compound  symmetry  case  method  remark  result
an extra Cd atom in porous organosilicate glass (SiCOH) with two methyl groups to three Si  -  Fermi level at mid-gap  r2SCAN+rVV10 on r2SCAN geometries  not checked against measurements; the glass is a bond-switching model; no lower charge was tried  lowest-energy charge state 0.00 e
a free-standing (100) film of 8 cation layers cut from tetragonal (P42/nmc) Hf0.5Zr0.5O2  -  indexed on a 3.6 × 3.6 × 5.2 Å cell, Hf and Zr in alternate planes, with 1 × (O replaced by 2 F) on each face per 37 Å² cell  r2SCAN+rVV10  not checked against measurements; the bare film is only metastable; it may have no barrier to the lower form; only metastable  ΔE per O → 2 F exchange vs. the bare slab (HF in, H2O out, negative if favorable) -3.239 eV; ionization potential change ΔI compared with the bare slab (bulk valence band top to vacuum level, both faces averaged) 1.14 eV
quartz (silicon(IV) oxide)  No. 154  (S_O + Sn_Si) complex, spin state with total moment 0 μB for defect charge +2 and 1 μB for defect charge +1, metastable form of the defect at charge +2  HSE06  it has rearranged away from the named sites; one charge is never the lowest (negative U); other motions may carry the capture; the carrier moves to other atoms on the way, and a lower barrier may exist; one vibration describes it poorly; from an extrapolated curve; such barriers missed their lab check, and real ones can be far lower  Marcus activation energy for electron capture by the defect in charge state +2 1.84 eV
w-GaN:Lu with Lu at 33.3% of cation sites  -  ε = +2% (biaxial), (0001) film, Ga32Lu16N48 SQS supercell, collective wurtzite-to-wurtzite inversion via the layered-hexagonal geometry  HSE06 on r2SCAN+rVV10 geometries  -  calculated E_g (at the transition state) 2.47 eV
isolated Hf adatom on the bare AlN(10-10) surface  -  -  transition-state theory on PBEsol with r2SCAN+rVV10's prefactor  the same calculation in r2SCAN+rVV10 missed its lab check on barriers; the adatom is metastable, as it's lower once it enters or rearranges the surface  k_hop per path along the easiest direction (T = 25 °C) 2.7e-09 s⁻¹; k_hop per path along the easiest direction (T = 100 °C) 5.4e-05 s⁻¹; k_hop per path along the easiest direction (T = 250 °C) 4.3 s⁻¹; k_hop per path along the easiest direction (T = 400 °C) 2300 s⁻¹
interstitial fluorine in amorphous InGaZnO4  -  site where it relaxes to a fluoride ion in charge state -1, d(F–In) = 2.10, 2.32 Å, d(F–Zn) = 2.24 Å, E_F = E_CBM, μ_F = ½E(F2)  r2SCAN  a learned potential made the glass; not checked against measurements; one site in one model; includes a lasting rearrangement of the glass  E_form, charge state -1 -3.43 eV
interstitial H near the interface of pseudomorphic Ge on Si(001)  -  4.1 Å into the Si from interface 1, bonded to 2 Si at charge +1, bonded to 1 Si at charge -1, Fermi level at the VBM of Ge, against H2 molecules  r2SCAN  one site in one model; not checked against measurements  E_form(q = 0) 1.69 eV; E_form(q = -1) 1.28 eV
rutile germanium(IV) oxide  No. 136  Au_i defect  G0W0 from r2SCAN + r2SCAN relaxation energies  a lower state may be missing; spin-orbit coupling matters here, and is left out; less sure for a partly filled d or f shell; a charge may not be stable; an unsure finite-size correction; the host's gap may be too narrow; not converged with the cell's size; not checked against measurements  charge-state transition level (+5/+4) referenced to the VBM 0.12 eV